First-principles data

We ran HSE06-D3(BJ)//r²SCAN+rVV10 with a CCSD(T) cluster correction on the etch step (*O)Si(OH)3 + H2O(g) → *OH + Si(OH)4(g) (H2O breaking the last Si-O back bond; once the site has reacted with 2 H2O) on a-SiO<sub>2</sub> surface with OH coverage of 4.1 nm⁻² (Si site with initial Si-O bond lengths of 1.61, 1.61, 1.63 and 1.65 Å, cleavage of the 1.63 Å bond, 1.45 nm² surface cell) (remark: not checked against measurements; one patch of a glass that a learned potential made; one site of one small amorphous model; the surface is metastable, as it has a lower form) and found that its adsorption energy before reaction (negative if bound) is -0.65 eV, its reaction energy (from the separated reactants to the separated products) is 1.00 eV and its reaction energy (from the separated reactants to the adsorbed products, before desorption) is -0.38 eV.
We ran rev-vdW-DF2//r²SCAN+rVV10 on the etch step (*Ge)2(*GeF)SiF + HF(g) → (*Ge)2SiF2 + *GeHF (HF breaking the Si-Ge dimer bond; Ge in place of three of the site's Si neighbours) on Si(100) 2×1 with both atoms of every dimer bearing one F (1.18 nm² surface cell) (remark: not checked against measurements) and found that its adsorption energy before reaction (negative if bound) is -0.38 eV and its reaction energy (from the separated reactants to the product) is -1.44 eV.
When the reaction C2H4(g) → C2H4* (addition to dangling bonds; one C atom bonds to each site) at the two atoms of one dimer (bare Ge and bare Ge) on otherwise Cl-terminated Si(001)-(2×1) (2.36 nm² surface cell) is calculated with RPBE//r²SCAN+rVV10 (remark: not checked against measurements), the adsorption energy before reaction (negative if bound) is -0.19 eV and the reaction energy (from the separated reactants to the product) is -0.86 eV.